Calculated properties

1. In2SeS2 [I41md], (110) surface: r2SCAN surface energy per unit area 0.36 J/m2
2. Ta4Fe3 [P6/mmm], (0001) surface: r2SCAN ΔE$_{ads}$ of undissociated CH$_{4}$ at the r²SCAN level -0.17 eV
3. NaBeN [P4/nmm]: r2SCAN modulus of rigidity 52 GPa, elastic modulus 117 GPa
4. Y$_{3}$BiO$_{3}$ [Pm$\bar{3}$n]: r2SCAN E$_{form}$ -2.98 eV atom⁻¹
5. Cr$_{3}$Au$_{2}$Si$_{6}$ [Immm]: r2SCAN E$_{form}$ -0.09 eV atom⁻¹
6. CaMg7Si8As16 [P1]: r2SCAN density 3.56 g/cm^3, energy relative to competing phases 35 meV/atom, cohesive energy of the solid 3.47 eV atom⁻¹
7. TaRu3C [Pm-3m]: PBEsol bulk elastic modulus 320 GPa
8. RuZn$_{3}$ [P6$_{3}$/mmc]: r2SCAN bulk elastic modulus 153 GPa
9. ordered CoGe$_{0.3}$Si$_{0.7}$ [P2$_{1}$]: r2SCAN E$_{form}$ -0.33 eV atom⁻¹
10. CuNbO$_{3}$ [C2/m]: r2SCAN+U E$_{form}$ -2.23 eV atom⁻¹
11. Cs$_{4}$TaIn$_{5}$P$_{8}$ [I222]: r2SCAN+rVV10 net magnetization 0.00 Bohr magnetons per atom
12. Sc$_{2}$CoNi$_{2}$Si [Cmcm]: r2SCAN net magnetization 0.00 Bohr magnetons per atom